First-principles data

vacuum-separated Hf0.5Zr0.5O2 (001) slab containing 6 cation planes and constructed from the tetragonal structure (space group P42/nmc), indexed on a 3.6 × 3.6 × 5.2 Å cell, Hf and Zr in alternate planes, with 2 NH3 taken up on each face per 26 Å² cell
functional: r2SCAN+rVV10
remark: not checked against measurements; it may have no barrier to the lower form; sensitive to the arrangement of H; only metastable; the k-mesh can miss a band edge
χ (bulk CBM, two-surface average): -0.12 eV

substrate-free HfO2 film with a thickness of 12 cation layers, cut parallel to the (001) plane of the polar Pca21 crystal, polar axis c, 1×2 cell, with 1 × (O²⁻ added on the positive face and O²⁻ taken off on the negative face) per 52 Å² cell
functional: r2SCAN+rVV10
remark: not checked against measurements; the k-mesh can miss a band edge
EA (bulk band edge, positive polar face): 2.78 eV
electron affinity of the P− face measured from the bulk EC: 2.73 eV

a free-standing (111) film of 5 cation layers cut from polar orthorhombic (Pca21) ZrO2, polar axis c, at +1.5% biaxial strain, bare
functional: one-shot HSE06 on r2SCAN+rVV10 orbitals and geometries
remark: not checked against measurements; the k-mesh can miss a band edge
EA (bulk band edge, positive polar face): 1.82 eV
electron affinity of the P− face measured from the bulk EC: 2.99 eV

isolated MgO(100) slab of 8 cation planes built from the B1 (Fm-3m) phase, 2×2 cell, with 2 HCl taken up on each face per 35 Å² cell
functional: one-shot HSE06 on r2SCAN+rVV10 orbitals and geometries
remark: not checked against measurements; sensitive to the arrangement of H; the k-mesh can miss a band edge
electron affinity Eea of the termination with the higher vacuum energy, using the bulk conduction band edge: 3.92 eV
bulk-referenced electron affinity (lower-vacuum-level side): 2.28 eV

unsupported (001) thin film of I41/amd anatase TiO2 with a thickness of 6 metal-atom layers, 2×2 cell, with 3 HCl taken up on each face per 57 Å² cell
functional: r2SCAN+rVV10
remark: not checked against measurements; sensitive to the arrangement of H; the k-mesh can miss a band edge
electron affinity Eea of the termination with the higher vacuum energy, using the bulk conduction band edge: 5.92 eV
bulk-referenced electron affinity (lower-vacuum-level side): 5.88 eV

free-standing (100) film of 2 cation layers cut from body-centred tetragonal (P42/mnm) GaN, indexed on a 5.5 × 5.5 × 3.2 Å cell, bare
functional: HSE06 on r2SCAN+rVV10 geometries
remark: not checked against measurements; the k-mesh can miss a band edge
χ (bulk CBM, two-surface average): 2.91 eV

a free-standing (11-20) film of 10 cation layers cut from wurtzite (P63mc) ZnO, at +2% biaxial strain, bare
functional: one-shot HSE06 on r2SCAN+rVV10 orbitals and geometries
remark: not checked against measurements; the k-mesh can miss a band edge
χ (bulk CBM, two-surface average): 4.83 eV

isolated AlN(100) slab of 9 cation planes built from the B1 (Fm-3m) phase, bare
functional: r2SCAN+rVV10
remark: not checked against measurements; the k-mesh can miss a band edge
χ (bulk CBM, two-surface average): -0.71 eV

isolated slab of 6 cation layers cleaved from bulk rutile SnO2 (P42/mnm) along the (101) plane, with 1 HCl taken up on each face per 27 Å² cell
functional: r2SCAN+rVV10
remark: not checked against measurements; sensitive to the arrangement of H; the k-mesh can miss a band edge
χ (bulk CBM, two-surface average): 6.49 eV

a free-standing (001) film of 6 cation layers cut from θ (C2/m) Al2O3, indexed on a 11.8 × 2.9 × 5.6 Å cell, 2×1 cell, with 2 HF taken up on each face per 34 Å² cell
functional: one-shot HSE06 on r2SCAN+rVV10 orbitals and geometries
remark: not checked against measurements; sensitive to the arrangement of H; the k-mesh can miss a band edge
χ (bulk CBM, two-surface average): 2.50 eV

substrate-free cubic CeO2 film (Fm-3m fluorite phase, (111) orientation, 5 cation layers), with 1 H2O taken up on each face per 51 Å² cell
functional: one-shot HSE06 on r2SCAN+rVV10 orbitals and geometries
remark: not checked against measurements; sensitive to the arrangement of H; one-shot gaps come out too wide in this compound; the k-mesh can miss a band edge
χ (bulk CBM, two-surface average): 2.83 eV

a free-standing (110) film of 3 cation layers cut from α-PbO2-type (Pbcn) GeO2, indexed on a 4.3 × 5.3 × 4.8 Å cell, bare
functional: one-shot HSE06 on r2SCAN+rVV10 orbitals and geometries
remark: not checked against measurements; the k-mesh can miss a band edge
χ (bulk CBM, two-surface average): 5.17 eV